We ran Stillinger-Weber (force field) on Cd3Hg2Se2Te3 in R3m, rhombohedral (remark: without LO-TO splitting) and found that its top optical phonon is 243 cm-1.
We ran PET-OMat-S (machine-learned potential) on the strontium aluminum sulfide SrAl2S4 in I422, tetragonal (-1.6% biaxial strain in the (110) plane) (remark: without LO-TO splitting) and found that its top optical phonon is 510 cm-1.
We ran DFT (LDA) on the cesium zinc fluoride Cs2ZnF5 in P4/mmm, tetragonal (-2% biaxial strain in the (001) plane) (remark: without LO-TO splitting) and found that its top optical phonon is 470 cm-1.
When GeTiO4 in Cc (+2% biaxial strain in the (100) plane) is calculated with DFT (r2SCAN) (remark: doubtful: the cells may differ in a second way, such as a distortion that only some of them made, so their differences needn't come from the stated change; without LO-TO splitting), the top optical phonon is 1020 cm-1.